DFT results

| Crystal | Symmetry | System | Functional | Remark | Result |
|---|---|---|---|---|---|
| orthorhombic CoPtCu intermetallic | Imm2 | - | EAM (force field) | - | bulk modulus K 186 GPa |
| monoclinic Ge$_3$S$_2$Se | C2/c | - | HSE06 | - | calculated smallest direct gap 0.175 eV |
| trigonal CsKSbH | P3m1 | - | MACE-MPA-0 (machine-learned potential) | - | cell volume per atom 37.8 A^3/atom |
| monoclinic Mg$_3$Al$_3$Sb$_3$SO$_2$ | Cm | same cell size and shape as Cd$_3$Al$_3$Sb$_3$SO$_2$ | HSEsol | - | calculated smallest direct gap 0.491 eV |
| trigonal Ba$_3$Bi$_2$ intermetallic | P$\bar{3}$m1 | - | MN12-L | doubtful: the gap is so narrow that the bands may be crossed or inverted | calculated energy gap 0.11 eV |
| rhombohedral PdAu$_2$Sn$_4$ intermetallic | R$\bar{3}$m | +3% [0001] uniaxial strain | PET-MAD-S 1.6 (machine-learned potential) | without LO-TO splitting | highest Γ-point phonon frequency 162 cm⁻¹ |
| tetragonal Be$_4$SeTe$_3$ | P$\bar{4}$m2 | at a pressure of 2 GPa | r2SCAN | - | cell volume per atom 20.7 A^3/atom |
| rhombohedral barium lanthanum telluride BaLaTe$_2$ | R$\bar{3}$m | -1% (0001) biaxial strain | HSE06 | - | density of electronic states g(E) within roughly 0.2 eV on either side of the Fermi level 0.410 states/eV per atom; ⟨v$_F$⟩ 6.228 10⁵ m/s; ΔE vs. the undeformed cell 1.259 meV per atom; ⟨σ$_∥$⟩ (tension positive) -0.579 GPa |
| Tl3TeBr | C2/m | -3% biaxial strain in the (100) plane | HSEsol | - | calculated energy gap 0.82 eV |
| AgPN2 | I-42d | - | PET-OMat-S (machine-learned potential) | - | Voigt–Reuss–Hill shear modulus 82.34 GPa; isotropic Young's modulus in the Voigt–Reuss–Hill (VRH) scheme 213.3 GPa; elastic stiffness coefficient c$_{11}$ 283.5 GPa; elastic stiffness coefficient c$_{12}$ 95.96 GPa; elastic stiffness coefficient c$_{13}$ 140.3 GPa; elastic stiffness coefficient c$_{33}$ 243.4 GPa |
| BaSrO4 | Cmmm | +1% biaxial strain in the (100) plane | PBEsol | - | softest optical mode frequency at q = 0 (negative if unstable) -119.7 cm⁻¹; mean clamped-ion dielectric constant 3.508; orientationally averaged refractive index in the long-wavelength limit 1.873 |
| rhombohedral Ba$_3$Sb$_2$O$_8$ | R$\bar{3}$m | - | PBEsol+D3 | - | cell volume per atom 16.9 A^3/atom |